Simulation summary

compound & space group & case & method & remark & result \\
\hline
β-Si3N4 & P63/m & interstitial Si, charge +3, spin 1/2, about Cs symmetry, nucleus: N with 3 Si at 1.74 to 1.76 Å, 1.74 Å from the atom with the most spin & r2SCAN on HSE06 geometries & - & quadrupole coupling eQVzz/h of ¹⁴N -1.69 MHz; net spin on the atom (in its Voronoi cell) 0.141 electrons \\
wurtzite AlN & P63mc & vacancy of N next to interstitial H, charge +1, spin 1/2, about C1 symmetry, nucleus: N with 4 Al at 1.86 to 1.89 Å, 1.86 Å from the atom with the most spin, mean of 2 alike & r2SCAN on HSE06 geometries & this charge is never the stable one; the sign means little, as η is near 1 & quadrupole coupling eQVzz/h of ¹⁴N 0.20 MHz \\